Computed values

| Crystal | Space group | System | Theory | Remark | Result |
|---|---|---|---|---|---|
| process GaCl2(g) + e⁻ → GaCl(g) + Cl⁺(g) + 2e⁻ | - | - | PBE0-D3(BJ)//ωB97X-D3(BJ) | not checked against measurements | minimum energy thermochemically required for the reaction at 0 K 15.08 eV |
| a-InZnO (In:Zn = 1:3) | - | O atom (bonded to 2 In and 1 Zn; 3.55 Å from the defect) at an O vacancy holding one H (charge -1; as H on metal; the missing O was bonded to 2 In and 2 Zn; nearest metals Zn at 1.8 Å, In at 2.0 Å, In at 2.3 Å, Zn at 2.4 Å and Zn at 3.3 Å) | LAK on r2SCAN geometries | such values missed their lab check; a learned potential made the glass; it may ionize in a larger cell; metals trap two of the electrons, and in HSE06 such forms are almost never as stable as charge +1 | nuclear quadrupole coupling constant C_Q of ¹⁷O 4.49 MHz |
| anion-substituted WZ AlN ([As] = 4.17% of anions) | - | stress-free, Al48N46As2 cell, single domain | HSE | not checked against measurements | elastic constant C11 381 GPa; elastic constant C12 137 GPa; elastic constant C13 101 GPa; elastic constant C33 374 GPa; elastic constant C44 114 GPa |
| gas-phase dissociation RhCp(CO)(OH2) → Rh(CO)(OH2) + Cp | - | - | PBE0-D3(BJ)//ωB97X-D3(BJ) | not checked against measurements | bond dissociation energy at 0 K 2.79 eV |
| In2O3 with an amorphous structure | - | In atom (bonded to 6 O; 3.96 Å from the defect) at an O vacancy (charge +2; the missing O was bonded to 3 In; nearest metals In at 2.5 Å, In at 2.7 Å, In at 2.8 Å, In at 2.9 Å and In at 3.6 Å) | r²SCAN | not checked against measurements; a learned potential made the glass; without the cell's charged background, about 0.2 eV higher per unit of positive charge; with the core hole its sign may differ | In 1s XPS binding energy shift (initial-state approximation) referenced to the mean of all In sites in the defect-free film 0.07 eV; ΔE_B(In 1s, initial state) with respect to the same site in the defect-free cell 0.08 eV |
| the reaction Ru(acac)(CO)* → Ru(CO)* + acac* on Al-terminated RuAl(100) | - | acac: acetylacetonate | r2SCAN+rVV10//rev-vdW-DF2 | the same calculation in rev-vdW-DF2 missed its lab check; the top lies below the separated reactants or products | intrinsic activation energy of the surface step, from the adsorbed reactant 0.52 eV |
| Al3Sc | Pm-3m | superlattice extrinsic stacking fault on (111), with a shift of 1/3[-1-12] on each of two neighbouring planes | PBEsol on r2SCAN geometries | the same calculation in r2SCAN missed its lab check | planar fault energy 157 mJ/m² |
| SiH(NMe2)3 adsorbed on bare Ir(111) | - | coverage 0.98 per nm², intact | r2SCAN+rVV10 | this method missed its lab check; at best metastable, as a reacted form is lower in r2SCAN+rVV10 | adsorption energy E_ads (negative = exothermic) -1.92 eV |
| bare Ru(0001) versus amorphous Si3N4 with 4.3 NH2 and 4.3 NH per nm² | - | initial uptake of bis(ethylcyclopentadienyl)ruthenium after the inhibitor trimethoxy(propyl)silane (100 Pa; a layer with a one-molecule gap in each cell wherever it stays), precursor at 10 Pa | transition-state theory on r2SCAN+rVV10 (no better than guessing on published processes) | this method missed its lab check on sticking probabilities; first steps on ideal surfaces, not a film's selectivity; one patch of a glass that a learned potential made; the slab has a lower form; this approach missed its lab check on selectivity; uptake on Si3N4 is rough | log10(R_Ru(0001)/R_Si3N4) for uptake at 150 °C 24.2; log10(R_Ru(0001)/R_Si3N4) for uptake at 250 °C 20.6; log10(R_Ru(0001)/R_Si3N4) for uptake at 350 °C 18.1 |
| aqueous conversion of [Ba(HPO4)(H2O)8] (capped square antiprismatic, singlet, ligand bound by 1 phosphoryl O, protonated at phosphoryl O) to [Ba(HPO4)(H2O)7] (dodecahedral, singlet, ligand bound by 1 phosphoryl O, protonated at phosphoryl O) | - | balanced by liquid water; ligand, in any protonation state: phosphate | ωB97M-V/SMD//B3LYP-D4 with no outer waters | not checked against measurements | standard Gibbs energy difference (products − reactants) at 25 °C -9.0 kJ/mol |
| TiN(111) covered by 2/3 ML O + 1/3 ML OH, both on the N sites that continue the bulk lattice | - | Cl atom (bonded to Zr; accepting an H bond from O; one of 4 alike) of intact adsorbed ZrCl4, coverage 1.08 per nm² | r2SCAN+rVV10 | an idealized termination | bonded Cl–Zr distance 2.45 Å; H···acceptor distance of the hydrogen bond accepted from O 2.09 Å; z coordinate relative to the highest non-hydrogen atom of the slab without adsorbate 2.6 Å |
| adsorbate-free Ru(0001) | - | reaction aniline → NHPh* + H* (dissociative adsorption), 1.01 nm² cell | r2SCAN+rVV10 | - | d(H–N) at the TS (bond cleaved) 1.45 Å; lower bound on the TS imaginary frequency 1335 cm-1 |